First-principles data

Q: What does DFT-HSE06 give for monoclinic C10H18CuN2O8 (space group No. 14)?
A: The theoretical E_gap is 3.5 eV.

Q: What does DFT-HSE06 give for Rb2LiYAt6 (space group Fm-3m)?
A: The theoretical E_gap is 3.4 eV.

Task: estimate the DFT-HSE06 result for monoclinic Ac5Nb2O12 (space group No. 12).
Answer: theoretical E_gap 1.8 eV

Task: estimate the DFT-r2SCAN result for orthorhombic Na3Yb2(BO3)3 (space group No. 38).
Answer: theoretical E_gap 0.6 eV